Simulation summary

crystal & space group & system & method & remark & E$_{form}$ [eV per atom] \\
\hline
MnCo$_5$Al$_6$ & Cmmm & - & DFT (PBEsol) & - & -0.53 \\
Sc$_3$Au$_2$Zn$_4$ & C2/m & - & PBEsol+D3(BJ)-ATM & - & -0.57 \\
PbZn2SnTe4 & Pmmm & - & HSE06 hybrid DFT & doubtful: it includes the strain energy of another functional's geometry & -0.24 \\
CoNiAgAl$_3$ & I4/mmm & - & DFT (PBEsol) & - & -0.45 \\
MnPd$_2$Al & P4/mmm & - & DFT-LDA & not the ground state & -0.45 \\
Co2NiIn2 & R3m & - & DFT (PBEsol) & - & 0.18 \\
Au$_5$SbS$_4$ & P$\bar{1}$ & - & DFT (PBEsol) & - & 0.01 \\
La$_2$BiAs & P4/mmm & - & r2SCAN meta-GGA & - & -1.51 \\
Ba$_2$LuO$_3$F & P4/nmm & - & DFT (PBEsol) & - & -3.24 \\
InAl4AsPSb3 & P1 & P1 order with 60% unlike pairs & DFT (PBEsol) & - & -0.21 \\
NiMn2TiO6 & R3 & - & OFR2 & doubtful: it includes the strain energy of another functional's geometry & -2.07 \\
Mg4Au3Pb & R-3m & - & BLYP & - & -0.50 \\
Fe$_5$Ni$_4$Si$_3$ & Imm2 & - & HSE06 hybrid DFT & - & -0.35 \\
tetragonal ordered ZnS0.25Se0.25Te0.5 & P-4m2 & - & DFT (PBEsol) & - & -0.53 \\
Zr$_2$PdSi$_2$ & P4/mbm & - & DFT-LDA & doubtful: it includes the strain energy of another functional's geometry & -0.99 \\
CoPt2Ni3Si6 & P4mm & - & DFT (PBEsol) & - & -0.56 \\